- Sc₂Ge (scandium germanide) in Pnma, #62: r2SCAN formation energy from the elements -0.74 eV per atom
- Y2ThO4ClF in P-3m1: r2SCAN formation energy from the elements -3.89 eV per atom
- AcNb3O9 in Pna21: r2SCAN formation energy from the elements -3.15 eV per atom
- CsBa2Sr4Ca2H5S6 in I4/mmm: r2SCAN formation energy from the elements -1.68 eV per atom
- CuMg23Cd7GaO32 in Cm: r²SCANh formation energy from the elements -2.40 eV per atom
- Y₂O₂(CN₂) (yttrium oxycyanamide) in P-3m1, #164: r2SCAN formation energy from the elements -2.40 eV per atom
- Ti₉O₁₇ (titanium oxide) in C2/m, #12: r2SCAN formation energy from the elements -3.28 eV per atom
- Zr₂Si₂SbTe in P4/nmm, #129: r2SCAN formation energy from the elements -0.77 eV per atom
- CdCuLiSiSe₄ in Pc, #7: r²SCAN+rVV10 formation energy from the elements -0.70 eV per atom
- Fe₇Co₁₁ intermetallic in P4/mmm, #123: r2SCAN formation energy from the elements -0.17 eV per atom
- RbSc₁₃Hf₆S₃₂ (rubidium scandium hafnium sulfide) in P-1, #2: r²SCAN+rVV10 formation energy from the elements -2.04 eV per atom
- Ni₇In₄Ge₃ (nickel indium germanide) in P6/m, #175: r2SCAN formation energy from the elements -0.17 eV per atom
- Ta₂Ge₂C in P-3m1, #164: r2SCAN formation energy from the elements -0.17 eV per atom
- InGa₅Sb₂₉ (indium gallium antimonide) in P3m1, #156: r²SCAN+rVV10 formation energy from the elements -0.03 eV per atom
- Ca₂Ge₇O₁₆ in P-4b2, #117: r2SCAN formation energy from the elements -2.12 eV per atom
- Sc₃₂KAs₂₈Te₈ in P-6m2, #187: r²SCAN+rVV10 formation energy from the elements -1.51 eV per atom
- P-phase NaNbO3 in Pbcm: r2SCAN formation energy from the elements -2.74 eV per atom; vs experiment: formation enthalpy -1315.9 kJ/mol (298 K)
- Zr₈Pb₃C₇ (zirconium lead carbide) in R-3m, #166: r2SCAN formation energy from the elements -0.83 eV per atom
- beta-silicon triboride: r2SCAN formation energy from the elements -0.04 eV per atom
- MnFeTi₂O₆ (manganese iron titanium oxide) in P1, #1: r²SCAN+U formation energy from the elements -2.72 eV per atom
- CdSn₂As₂ (cadmium tin arsenide) in R-3m, #166: r²SCAN+rVV10 formation energy from the elements -0.10 eV per atom
- Zn₂AuInSe₄ (zinc gold indium selenide) in I-42m, #121: HSE06 formation energy from the elements -0.62 eV per atom
- Ni2OsTe6 in P-31m: LDA formation energy from the elements -0.13 eV per atom
- Cd₆Cu₁₂Si₅As₂Te₁₁S₁₂ in P1, #1: r²SCANh formation energy from the elements -0.40 eV per atom